Relaxed structures from a DFT study of these cases:
- an O vacancy with added H and OH near the interface of SiO2 on the polar faces of 4H-SiC
- an O vacancy near the interface of SiO2 on the polar faces of 4H-SiC

They can include metastable forms and reference structures, such as a clean host or a free molecule. Learned potentials proposed many of the starting structures, and made any amorphous part.

A periodic cell (C91H10O63Si120), relaxed in r2SCAN:
284
Lattice="11.0972 0 0 -0.4268 11.089 0 -0.8096 0.6209 25.9901" pbc="T T T"
C 4.049 4.635 0.501
C 4.923 1.635 0.644
C 3.159 7.624 0.622
C 7.953 1.04 0.732
C 0.961 5.301 0.72
C 6.15 6.863 0.69
C 8.272 9.023 0.704
C 10.842 0.11 0.762
C 1.877 2.382 0.754
C 10.004 3.052 0.782
C 7.025 3.89 0.769
C 9.174 6.067 0.813
C 0.176 8.289 0.797
C 5.292 9.815 0.782
C 2.309 10.561 0.754
Si 3.617 2.899 1.23
Si 2.744 5.853 1.165
Si 6.589 2.175 1.341
Si 5.73 5.13 1.285
Si 7.845 7.319 1.35
Si 4.868 8.084 1.326
Si 1.888 8.819 1.338
Si 7.026 10.32 1.263
Si 1.451 0.662 1.375
Si 0.598 3.579 1.377
Si 8.729 4.318 1.386
Si -0.233 6.586 1.429
Si 9.977 9.498 1.376
Si 4.025 11.043 1.359
Si 9.625 1.365 1.491
C 2.746 5.844 3.12
C 6.591 2.152 3.229
C 3.616 2.899 3.158
C 5.725 5.113 3.187
C 7.872 7.319 3.231
C 4.875 8.072 3.21
C 1.902 8.807 3.227
C 7.031 10.312 3.185
C 4.031 11.038 3.237
C 1.466 0.67 3.256
C 9.6 1.389 3.326
C 0.616 3.61 3.256
C 8.732 4.357 3.258
C -0.224 6.573 3.283
C 9.998 9.522 3.256
Si 5.307 3.388 3.835
Si 2.338 4.127 3.816
Si 7.435 5.595 3.848
Si 4.445 6.342 3.817
Si 1.495 7.074 3.847
Si 6.589 8.572 3.831
Si 6.169 0.43 3.855
Si 3.182 1.18 3.853
Si 0.209 1.897 3.916
Si 8.297 2.633 3.884
Si 10.444 4.846 3.885
Si 9.58 7.805 3.884
Si 3.604 9.308 3.86
Si 0.618 10.028 3.877
Si 8.724 10.751 3.893
C 6.173 0.419 5.748
C 5.315 3.384 5.736
C 2.345 4.129 5.729
C 7.444 5.597 5.739
C 4.455 6.347 5.721
C 1.497 7.078 5.744
C 6.592 8.567 5.731
C 3.187 1.176 5.756
C 0.206 1.9 5.791
C 8.301 2.634 5.765
C 10.448 4.853 5.764
C 9.588 7.81 5.766
C 3.61 9.307 5.755
C 0.626 10.033 5.771
C 8.727 10.757 5.774
Si 1.486 0.671 6.404
Si 9.584 1.398 6.382
Si 6.589 2.141 6.372
Si 3.616 2.897 6.382
Si 0.644 3.632 6.379
Si 8.733 4.364 6.365
Si 5.731 5.115 6.353
Si 2.765 5.848 6.379
Si -0.211 6.582 6.369
Si 7.868 7.329 6.357
Si 4.887 8.07 6.368
Si 1.912 8.803 6.39
Si 10.016 9.535 6.396
Si 7.018 10.279 6.391
Si 4.04 11.029 6.386
C 8.743 4.365 8.24
C 5.731 5.121 8.234
C -0.202 6.589 8.246
C 7.871 7.336 8.232
C 1.49 0.674 8.297
C 9.589 1.396 8.253
C 6.589 2.135 8.254
C 3.62 2.892 8.282
C 0.652 3.634 8.259
C 2.766 5.848 8.279
C 4.893 8.07 8.264
C 1.917 8.805 8.284
C 10.023 9.541 8.279
C 7.022 10.283 8.282
C 4.043 11.026 8.283
Si 10.048 3.111 8.85
Si 7.003 3.874 8.821
Si 9.174 6.122 8.825
Si 7.885 0.924 8.905
Si 4.888 1.657 8.934
Si 1.918 2.407 8.927
Si 4.042 4.615 8.917
Si 1.061 5.352 8.915
Si 6.172 6.839 8.885
Si 3.196 7.571 8.92
Si 0.209 8.307 8.907
Si 8.311 9.049 8.896
Si 5.315 9.791 8.922
Si 2.346 10.53 8.928
Si -0.653 11.27 8.913
C 10.061 3.099 10.712
C 7.001 3.876 10.663
C 9.179 6.13 10.674
C 7.891 0.931 10.807
C 1.917 2.415 10.834
C 4.049 4.617 10.826
C 1.062 5.348 10.828
C 6.178 6.841 10.784
C 3.203 7.572 10.827
C 0.211 8.303 10.801
C 8.319 9.046 10.786
C 5.321 9.79 10.831
C 2.351 10.534 10.825
C -0.652 11.278 10.809
C 4.889 1.659 10.861
Si 8.746 4.366 11.098
Si 1.489 0.682 11.427
Si 6.619 2.194 11.402
Si 5.784 5.105 11.389
Si -0.243 6.57 11.411
Si 7.897 7.306 11.385
Si 1.914 8.807 11.435
Si 10.03 9.546 11.411
Si 7.045 10.28 11.415
Si 9.595 1.427 11.454
Si 3.61 2.908 11.503
Si 0.612 3.625 11.463
Si 2.775 5.849 11.466
Si 4.909 8.064 11.468
Si 4.05 11.012 11.512
C 8.76 4.358 12.822
C 1.498 0.683 13.286
C 6.638 2.24 13.277
C 5.827 5.095 13.274
C -0.269 6.542 13.32
C 7.916 7.277 13.287
C 1.9 8.805 13.311
C 10.04 9.557 13.29
C 7.065 10.262 13.28
C 9.588 1.448 13.443
C 0.571 3.624 13.418
C 2.793 5.863 13.376
C 4.927 8.051 13.413
C 3.593 2.93 13.467
C 4.076 11.002 13.479
Si 7.647 5.444 13.801
Si 6.297 0.493 13.914
Si 8.36 2.891 13.86
Si 5.365 3.417 13.936
Si 10.207 4.798 13.862
Si 1.439 7.08 13.925
Si 9.606 7.816 13.871
Si 6.667 8.532 13.923
Si 0.642 10.05 13.905
Si 8.744 10.764 13.95
Si 3.187 1.162 13.999
Si 0.231 1.873 14.009
Si 4.563 6.293 13.95
Si 2.249 4.199 14.054
Si 3.576 9.208 14.072
C 8.717 4.407 15.149
H 6.828 0.788 15.233
H 1.275 7.137 15.376
O 9.495 7.919 15.51
O 2.947 1.075 15.63
O 5.534 3.567 15.579
O 4.787 6.099 15.584
O 6.923 8.591 15.583
O 0.701 10.215 15.553
O 8.723 10.475 15.588
O 0.409 1.649 15.675
O 1.96 4.489 15.668
O 3.304 8.772 15.653
Si 1.531 0.554 16.25
H 8.691 4.44 16.235
Si 8.437 8.971 16.155
H 5.577 9.817 16.211
O 5.057 10.63 16.319
Si 5.159 4.821 16.533
H 10.269 1.669 17.049
Si 2.384 5.074 17.129
O 2.48 6.69 17.198
Si 3.099 8.198 17.166
O 7.247 1.532 17.38
O 3.844 4.437 17.396
Si 6.043 0.451 17.545
O 6.205 5.171 17.71
O 8.543 8.853 17.737
O 9.86 1.428 17.892
O 4.57 8.2 17.852
O 1.201 11.486 17.852
O 4.734 1.309 17.951
O 2.102 9.089 18.087
O 1.475 4.502 18.343
Si 8.455 2.038 18.356
O 8.565 3.669 18.454
O 6.12 10.359 18.552
O 8.837 6.371 18.687
Si 8.292 7.869 18.999
Si 5.491 8.916 18.971
Si 1.438 10.29 18.953
Si 4.45 2.107 19.325
Si 5.791 4.927 19.301
O 6.696 7.895 19.303
O 2.901 2.515 19.417
O 5.394 3.378 19.521
Si 8.591 4.954 19.455
O -0.005 9.958 19.594
Si 1.806 3.65 19.696
O 8.082 1.432 19.805
H 4.736 5.831 19.751
O 0.449 2.939 20.216
O 7.145 5.111 20.167
O 4.579 9.273 20.244
O 2.392 10.625 20.246
O 9.055 8.471 20.274
O 4.88 1.033 20.454
O 9.703 4.757 20.602
Si 10.051 9.632 20.786
Si 3.924 10.636 20.829
O 2.356 4.618 20.902
Si 8.607 1.098 21.284
Si -0.597 3.538 21.31
O 9.178 10.908 21.262
O 9.472 2.39 21.766
O 1.007 6.679 21.759
O -0.241 9.024 22.056
O 7.294 0.843 22.217
Si 1.578 5.222 22.194
O 4.438 10.586 22.368
O 0.319 4.205 22.497
Si 0.169 7.639 22.756
Si 5.577 11.487 23.112
O 9.934 6.809 23.205
O 2.471 5.478 23.523
O 5.209 1.581 23.837
O 1.125 7.917 24.04
O 8.81 4.465 24.1
O 4.096 3.704 24.222
O 9.765 2.043 24.331
O 5.046 5.996 24.296
O 3.916 8.186 24.266
O 6.659 8.255 24.267
O 2.362 10.115 24.333
O 8.692 10.384 24.329
O -0.015 11.24 24.33
O 2.608 1.585 24.364
O 6.144 10.666 24.371
Si 9.568 5.883 24.471
Si 3.649 5.176 24.603
Si 4.06 2.21 24.753
Si 5.303 7.516 24.811
Si 2.422 8.561 24.764
Si 7.308 9.668 24.846
Si 1.484 11.323 24.904
Si 9.62 11.631 24.889
Si 8.787 3.128 25.047
O 7.438 2.143 25.323
O -0.113 5.67 25.28
O 8.528 6.77 25.353
H 0.986 3.014 25.648
H 6.247 4.499 25.664
H -0.653 8.866 25.692
H 4.446 10.446 25.68

A periodic cell (C91H10O63Si120, charge +2), relaxed in r2SCAN:
284
Lattice="11.0972 0 0 -0.4268 11.089 0 -0.8096 0.6209 25.9901" pbc="T T T"
C 4.06 4.632 0.493
C 4.931 1.632 0.632
C 3.174 7.626 0.615
C 10.852 0.109 0.747
C 7.964 1.041 0.712
C 1.886 2.382 0.745
C 0.967 5.296 0.701
C 6.163 6.86 0.685
C 8.283 9.022 0.693
C 2.318 10.561 0.744
C 10.013 3.047 0.767
C 7.032 3.886 0.762
C 9.188 6.059 0.796
C 0.189 8.288 0.789
C 5.304 9.814 0.77
Si 3.625 2.899 1.22
Si 2.756 5.858 1.155
Si 6.59 2.173 1.331
Si 5.736 5.13 1.279
Si 7.851 7.327 1.344
Si 4.878 8.086 1.319
Si 1.901 8.822 1.33
Si 7.032 10.321 1.251
Si 4.032 11.044 1.347
Si 1.459 0.661 1.364
Si 0.6 3.575 1.369
Si 8.735 4.311 1.377
Si -0.224 6.595 1.428
Si 9.984 9.501 1.366
Si 9.634 1.363 1.48
C 2.754 5.84 3.112
C 1.474 0.666 3.248
C 6.601 2.146 3.22
C 3.625 2.894 3.151
C 0.623 3.606 3.249
C 5.733 5.107 3.182
C 7.883 7.314 3.224
C 4.884 8.068 3.205
C 1.911 8.803 3.22
C 10.008 9.518 3.248
C 7.041 10.308 3.176
C 4.04 11.033 3.229
C 9.607 1.385 3.317
C 8.74 4.352 3.25
C -0.215 6.568 3.276
Si 6.174 0.426 3.85
Si 3.188 1.177 3.845
Si 5.312 3.385 3.83
Si 2.345 4.124 3.809
Si 7.44 5.591 3.845
Si 4.452 6.339 3.812
Si 1.504 7.074 3.842
Si 6.594 8.571 3.826
Si 0.214 1.893 3.91
Si 8.302 2.629 3.879
Si 10.448 4.841 3.881
Si 9.586 7.806 3.881
Si 3.611 9.306 3.855
Si 0.625 10.027 3.871
Si 8.73 10.75 3.887
C 6.18 0.412 5.745
C 5.323 3.376 5.733
C 2.353 4.121 5.724
C 7.451 5.591 5.737
C 4.463 6.339 5.717
C 1.504 7.071 5.738
C 6.6 8.562 5.726
C 3.194 1.168 5.75
C 0.211 1.893 5.787
C 8.306 2.627 5.761
C 10.453 4.846 5.76
C 9.595 7.803 5.762
C 3.618 9.3 5.75
C 0.633 10.026 5.767
C 8.734 10.751 5.77
Si 1.494 0.663 6.399
Si 9.59 1.391 6.382
Si 6.597 2.132 6.372
Si 3.623 2.887 6.379
Si 0.65 3.624 6.375
Si 8.739 4.356 6.365
Si 5.74 5.105 6.353
Si 2.773 5.839 6.375
Si -0.204 6.574 6.366
Si 7.876 7.322 6.356
Si 4.896 8.061 6.364
Si 1.92 8.794 6.385
Si 10.024 9.528 6.393
Si 7.027 10.273 6.39
Si 4.048 11.021 6.384
C 8.743 4.355 8.244
C 5.738 5.109 8.236
C -0.198 6.58 8.242
C 7.875 7.329 8.232
C 1.494 0.667 8.291
C 9.589 1.388 8.257
C 6.593 2.124 8.257
C 3.626 2.883 8.28
C 0.656 3.626 8.256
C 2.772 5.84 8.274
C 4.899 8.061 8.26
C 1.922 8.796 8.277
C 10.026 9.533 8.277
C 7.027 10.276 8.282
C 4.049 11.018 8.281
Si 7.005 3.855 8.836
Si 9.179 6.111 8.826
Si 7.888 0.913 8.92
Si 4.896 1.646 8.94
Si 1.925 2.397 8.924
Si 10.052 3.103 8.853
Si 4.048 4.605 8.915
Si 1.069 5.343 8.911
Si 6.179 6.827 8.888
Si 3.205 7.561 8.917
Si 0.216 8.297 8.903
Si 8.314 9.041 8.902
Si 5.322 9.779 8.922
Si 2.353 10.518 8.923
Si -0.647 11.261 8.911
C 10.064 3.088 10.717
C 6.996 3.847 10.686
C 9.179 6.116 10.674
C 7.889 0.917 10.83
C 1.92 2.407 10.828
C 4.052 4.609 10.822
C 1.068 5.339 10.819
C 6.181 6.828 10.784
C 3.21 7.564 10.823
C 0.214 8.291 10.792
C 8.317 9.035 10.793
C 5.324 9.777 10.824
C 2.355 10.524 10.816
C -0.652 11.269 10.801
C 4.893 1.648 10.867
Si 8.736 4.357 11.11
Si 1.487 0.674 11.412
Si 5.782 5.096 11.399
Si -0.242 6.559 11.407
Si 7.895 7.297 11.397
Si 1.916 8.801 11.432
Si 10.028 9.538 11.41
Si 7.027 10.272 11.447
Si 9.595 1.42 11.467
Si 6.609 2.167 11.46
Si 3.612 2.905 11.502
Si 0.614 3.621 11.465
Si 2.777 5.844 11.465
Si 4.916 8.059 11.477
Si 4.059 11.002 11.515
C 8.766 4.326 12.834
C 1.494 0.669 13.27
C 5.831 5.087 13.279
C -0.259 6.523 13.305
C 7.928 7.251 13.288
C 1.907 8.794 13.304
C 10.045 9.541 13.274
C 7.061 10.224 13.309
C 9.599 1.437 13.437
C 6.628 2.215 13.37
C 0.579 3.618 13.411
C 2.801 5.855 13.368
C 4.94 8.047 13.418
C 4.085 10.987 13.445
C 3.591 2.925 13.462
Si 7.652 5.43 13.816
Si 3.178 1.151 13.928
Si 8.36 2.874 13.9
Si 10.211 4.789 13.868
Si 4.568 6.299 13.947
Si 1.442 7.073 13.913
Si 9.619 7.8 13.866
Si 0.64 10.036 13.899
Si 0.237 1.872 14.003
Si 5.356 3.426 13.967
Si 6.688 8.513 13.973
Si 8.742 10.762 13.96
Si 6.334 0.499 14.139
Si 2.251 4.2 14.057
Si 3.589 9.224 14.052
H 7.487 0.713 15.127
C 8.73 4.404 15.161
H 1.276 7.155 15.358
O 9.559 7.894 15.497
O 0.704 10.213 15.544
O 2.984 1.022 15.597
O 5.495 3.616 15.605
O 4.798 6.154 15.575
O 7.018 8.567 15.604
O 8.842 10.464 15.577
O 0.465 1.668 15.661
O 1.974 4.493 15.665
O 3.355 8.962 15.673
O 5.468 0.621 15.793
H 4.459 0.702 15.859
Si 1.531 0.541 16.248
H 8.708 4.452 16.247
Si 8.527 8.974 16.154
Si 5.163 4.896 16.55
H 10.336 1.806 17.077
Si 2.378 5.14 17.111
O 2.467 6.755 17.1
Si 3.084 8.257 17.135
Si 6.133 0.801 17.329
O 7.33 1.861 17.346
O 3.846 4.538 17.415
O 6.237 5.25 17.696
O 8.776 8.945 17.721
O 1.671 0.425 17.841
O 4.535 8.223 17.834
O 6.141 10.403 17.771
O 9.917 1.531 17.903
O 4.822 1.377 18.067
O 2.072 9.111 18.065
O 1.451 4.615 18.326
Si 8.543 2.183 18.398
O 8.679 3.793 18.568
Si 5.599 9.12 18.635
O 8.912 6.488 18.721
Si 8.387 8.001 18.97
Si 1.473 10.323 18.96
O 6.775 8.112 19.074
O 2.883 2.623 19.332
Si 5.818 5.082 19.298
Si 4.448 2.269 19.379
O 5.384 3.545 19.538
Si 8.642 5.104 19.528
O 0.047 10.037 19.645
Si 1.787 3.748 19.669
H 4.777 6.017 19.714
O 8.098 1.44 19.769
O 4.92 9.767 19.927
O 0.421 3.056 20.192
O 7.166 5.274 20.17
O 2.494 10.638 20.197
O 9.048 8.599 20.302
O 4.785 1.291 20.61
O 9.719 4.917 20.708
Si 10.083 9.72 20.824
Si 4.021 10.803 20.755
O 2.368 4.679 20.888
Si 8.626 1.169 21.275
Si -0.595 3.639 21.325
O 9.243 11.018 21.3
O 9.441 2.501 21.731
O 1.026 6.724 21.768
O -0.23 9.072 22.087
O 7.319 0.895 22.207
Si 1.603 5.267 22.193
O 4.523 10.559 22.279
O 0.354 4.243 22.52
Si 0.177 7.676 22.761
Si 5.605 11.485 23.08
O 9.943 6.837 23.205
O 2.503 5.51 23.52
O 5.197 1.539 23.826
O 8.825 4.469 24.09
O 1.128 7.938 24.056
O 4.118 3.702 24.211
O 9.759 2.03 24.305
O 5.076 5.99 24.299
O 3.935 8.183 24.26
O 6.684 8.241 24.268
O 2.4 10.128 24.328
O 8.716 10.365 24.323
O 6.168 10.659 24.34
O -0.001 11.233 24.32
O 2.602 1.601 24.361
Si 9.579 5.888 24.448
Si 3.674 5.175 24.588
Si 4.066 2.205 24.731
Si 5.321 7.513 24.8
Si 2.442 8.57 24.751
Si 7.325 9.662 24.826
Si 1.498 11.325 24.886
Si 9.633 11.622 24.867
Si 8.794 3.123 25.025
O 7.437 2.144 25.314
O -0.106 5.689 25.277
O 8.546 6.768 25.355
H 0.995 3.015 25.639
H 6.253 4.495 25.657
H -0.64 8.861 25.684
H 4.461 10.445 25.668

A periodic cell (C91H10O63Si120, charge +1, net moment 1 μB), relaxed in r2SCAN:
284
Lattice="11.0972 0 0 -0.4268 11.089 0 -0.8096 0.6209 25.9901" pbc="T T T"
C 4.063 4.647 0.503
C 4.935 1.645 0.641
C 3.172 7.638 0.625
C 7.96 1.054 0.734
C 0.972 5.314 0.725
C 6.159 6.875 0.698
C 8.278 9.038 0.703
C 10.85 0.124 0.76
C 1.886 2.396 0.756
C 10.012 3.065 0.781
C 7.033 3.903 0.777
C 9.183 6.079 0.814
C 0.183 8.301 0.801
C 5.305 9.826 0.781
C 2.318 10.573 0.754
Si 3.627 2.91 1.228
Si 2.755 5.865 1.166
Si 6.596 2.188 1.345
Si 5.74 5.142 1.292
Si 4.879 8.096 1.33
Si 1.896 8.83 1.337
Si 7.034 10.333 1.267
Si 1.459 0.675 1.373
Si 0.604 3.592 1.378
Si 8.737 4.33 1.389
Si -0.225 6.597 1.433
Si 7.854 7.332 1.351
Si 9.983 9.512 1.375
Si 4.035 11.055 1.355
Si 9.633 1.378 1.49
C 2.751 5.855 3.127
C 6.595 2.165 3.236
C 3.62 2.912 3.161
C 5.73 5.123 3.196
C 7.876 7.33 3.236
C 4.88 8.082 3.217
C 1.905 8.816 3.228
C 7.034 10.324 3.193
C 4.036 11.049 3.237
C 1.467 0.682 3.255
C 9.6 1.403 3.328
C 0.616 3.623 3.26
C 8.735 4.369 3.266
C -0.223 6.583 3.289
C 9.999 9.534 3.259
Si 3.185 1.191 3.846
Si 5.311 3.4 3.84
Si 2.337 4.137 3.818
Si 4.45 6.35 3.823
Si 1.494 7.083 3.847
Si 6.594 8.582 3.836
Si 6.172 0.445 3.857
Si 0.208 1.91 3.916
Si 8.298 2.647 3.891
Si 10.443 4.856 3.893
Si 7.439 5.606 3.858
Si 9.581 7.816 3.886
Si 3.608 9.318 3.855
Si 0.619 10.039 3.87
Si 8.727 10.768 3.896
C 5.313 3.394 5.747
C 2.334 4.136 5.738
C 4.458 6.35 5.734
C 1.487 7.083 5.75
C 6.596 8.575 5.742
C 6.172 0.437 5.757
C 3.184 1.185 5.75
C 0.198 1.911 5.795
C 8.297 2.649 5.78
C 10.438 4.862 5.779
C 7.444 5.607 5.757
C 9.584 7.82 5.773
C 3.61 9.315 5.751
C 0.623 10.043 5.765
C 8.726 10.777 5.782
Si 1.483 0.682 6.388
Si 9.58 1.42 6.397
Si 6.587 2.16 6.388
Si 3.609 2.905 6.375
Si 0.629 3.639 6.391
Si 8.726 4.375 6.388
Si 5.736 5.118 6.373
Si 2.761 5.855 6.374
Si -0.225 6.589 6.381
Si 7.871 7.336 6.375
Si 4.887 8.078 6.362
Si 1.909 8.81 6.373
Si 10.011 9.548 6.385
Si 7.016 10.294 6.387
Si 4.038 11.039 6.375
C 1.481 0.685 8.278
C 9.579 1.425 8.287
C 6.586 2.158 8.289
C 3.608 2.9 8.274
C 0.624 3.638 8.286
C 8.729 4.373 8.277
C 5.739 5.116 8.273
C 2.759 5.854 8.272
C -0.228 6.591 8.272
C 7.872 7.338 8.267
C 4.888 8.076 8.26
C 1.909 8.81 8.264
C 10.011 9.555 8.268
C 7.014 10.296 8.279
C 4.036 11.034 8.275
Si 7.874 0.93 8.913
Si 4.877 1.667 8.919
Si 1.907 2.414 8.911
Si 10.011 3.149 8.919
Si 7.024 3.883 8.904
Si 4.032 4.621 8.905
Si 1.055 5.359 8.907
Si 9.152 6.099 8.888
Si 6.162 6.847 8.892
Si 3.189 7.579 8.901
Si 0.198 8.322 8.879
Si 8.299 9.067 8.89
Si 5.31 9.796 8.904
Si 2.331 10.536 8.891
Si -0.659 11.281 8.889
C 7.878 0.931 10.823
C 4.869 1.661 10.844
C 1.906 2.42 10.818
C 10.007 3.151 10.837
C 7.029 3.876 10.806
C 4.034 4.621 10.807
C 1.055 5.357 10.811
C 9.15 6.099 10.78
C 6.163 6.849 10.785
C 3.192 7.581 10.811
C 0.199 8.325 10.76
C 8.298 9.076 10.783
C 5.309 9.795 10.817
C 2.326 10.535 10.784
C -0.657 11.285 10.774
Si 1.474 0.686 11.382
Si 9.601 1.41 11.435
Si 6.587 2.156 11.428
Si 8.723 4.396 11.444
Si 5.754 5.117 11.397
Si 2.763 5.856 11.437
Si -0.235 6.603 11.363
Si 7.874 7.344 11.381
Si 1.899 8.813 11.397
Si 10.02 9.557 11.377
Si 7.016 10.294 11.426
Si 4.016 11.004 11.437
Si 3.6 2.918 11.473
Si 0.619 3.638 11.457
Si 4.898 8.071 11.454
C 1.478 0.682 13.246
C 5.763 5.106 13.248
C -0.237 6.608 13.22
C 7.896 7.37 13.231
C 10.031 9.55 13.25
C 6.562 2.123 13.341
C 8.698 4.272 13.346
C 2.77 5.872 13.345
C 1.885 8.815 13.278
C 9.628 1.369 13.357
C 3.598 2.927 13.449
C 0.615 3.626 13.4
C 4.912 8.064 13.407
C 7.005 10.301 13.351
C 3.995 10.97 13.374
Si 9.598 7.818 13.832
Si 6.118 0.413 13.873
Si 3.148 1.16 13.896
Si 8.298 2.544 13.919
Si 5.358 3.435 13.939
Si 10.449 4.936 13.877
Si 4.517 6.309 13.921
Si 1.437 7.104 13.877
Si 0.621 10.048 13.873
Si 8.756 10.744 13.911
Si 0.238 1.874 13.973
Si 2.284 4.202 14.041
Si 7.447 5.724 13.985
Si 6.649 8.549 13.968
Si 3.546 9.205 14.021
C 8.952 5.08 14.899
H 1.251 7.156 15.325
H 8.305 2.493 15.385
O 9.556 7.989 15.462
O 0.696 10.221 15.522
O 5.722 0.529 15.647
O 3.045 0.977 15.565
O 0.503 1.674 15.635
O 5.55 3.629 15.576
O 4.695 6.153 15.555
O 6.989 8.606 15.599
O 8.736 10.545 15.553
H 4.718 0.616 15.711
H 8.752 4.384 15.708
O 2.027 4.466 15.657
O 3.339 8.962 15.655
Si 8.499 9.027 16.127
Si 1.575 0.539 16.215
Si 5.196 4.925 16.502
H 10.427 1.778 17.089
Si 2.42 5.12 17.099
O 2.44 6.74 17.094
Si 3.08 8.232 17.11
Si 6.211 0.744 17.286
O 7.433 1.751 17.334
O 3.901 4.545 17.405
O 6.281 5.293 17.635
O 8.761 8.978 17.694
O 4.856 1.404 17.85
O 4.543 8.159 17.789
O 6.101 10.353 17.802
O 1.283 11.512 17.811
O 10.01 1.507 17.917
O 2.1 9.105 18.059
O 1.511 4.569 18.319
Si 8.625 2.158 18.383
O 8.733 3.779 18.453
Si 5.591 9.03 18.634
O 8.975 6.487 18.661
Si 8.418 7.989 18.924
Si 1.501 10.328 18.941
O 6.8 8.049 19.037
Si 4.541 2.233 19.234
Si 5.894 5.048 19.233
O 2.984 2.61 19.32
O 5.506 3.486 19.403
Si 8.72 5.08 19.439
O 0.078 10.046 19.635
Si 1.869 3.719 19.668
H 4.841 5.936 19.713
O 8.163 1.466 19.768
O 4.894 9.602 19.952
O 7.249 5.232 20.096
O 0.518 2.998 20.195
O 2.533 10.664 20.163
O 9.075 8.592 20.254
O 4.963 1.192 20.381
O 9.807 4.864 20.604
Si 4.074 10.765 20.701
Si -0.992 9.706 20.807
O 2.421 4.675 20.878
Si 8.666 1.172 21.281
Si -0.523 3.612 21.295
O 9.254 10.996 21.286
O 9.511 2.487 21.724
O 1.048 6.718 21.755
O -0.218 9.047 22.065
O 7.346 0.925 22.199
Si 1.643 5.269 22.183
O 4.544 10.623 22.239
O 0.398 4.237 22.491
Si 0.194 7.659 22.762
Si 5.626 11.521 23.078
O 9.963 6.82 23.202
O 2.528 5.52 23.512
O 5.205 1.572 23.808
O 1.143 7.937 24.048
O 8.835 4.477 24.095
O 4.119 3.715 24.22
O 9.757 2.044 24.313
O 5.081 6.006 24.307
O 3.938 8.198 24.267
O 6.677 8.265 24.275
O 2.39 10.134 24.331
O 8.714 10.385 24.331
O 6.172 10.678 24.326
O 0 11.256 24.328
O 2.618 1.603 24.364
Si 9.588 5.896 24.472
Si 3.683 5.189 24.608
Si 4.076 2.217 24.745
Si 5.322 7.528 24.819
Si 2.444 8.579 24.766
Si 7.323 9.681 24.842
Si 1.499 11.336 24.901
Si 9.633 11.64 24.886
Si 8.794 3.139 25.043
O 7.437 2.161 25.323
O -0.094 5.684 25.283
O 8.543 6.778 25.354
H 0.994 3.029 25.65
H 6.257 4.512 25.672
H -0.649 8.875 25.696
H 4.463 10.456 25.679
